Calculated properties

| Formula | Symmetry | System | Functional | Result | expt. |
|---|---|---|---|---|---|
| ordered Mg0.5Zn0.5MoN2 | #164 | - | r²SCAN | mh* (harmonic average over directions) 0.653 m_0 | - |
| Mo2Si3C5 | #160 | uniaxial [0001] strain of -0.5% | r²SCAN | lowest optical phonon frequency at Γ (imaginary shown as negative) 78.06 cm⁻¹ | - |
| damiaoite (In2Pt) | - | biaxial ε∥ = +2.4%, (111) plane | r²SCAN | a-axis length 6.456 Å; density 10.50 g cm⁻³; average nearest-neighbor distance 2.754 Å; minimum first-shell distance around Pt 2.754 Å; d_max from Pt to its first coordination shell 2.810 Å; strain component in the direction normal to (111) -2.557 % | unstrained In2Pt (C1 (fluorite or antifluorite type), Fm-3m): a = 6.35 Å; unstrained In2Pt (damiaoite, Fm-3m): density 10.94 g/cm³ (given as specific gravity) |
| AlAg2Y | #194 | in the YPd2Al lattice | r²SCAN | basal-plane ρe-ph at 300 K 15.29 uOhm cm; e-ph resistivity at 300 K (I ∥ c) 42.12 uOhm cm; electron-phonon coupling strength λ 0.431; conduction-electron mean free path at 300 K 6.568 nm | - |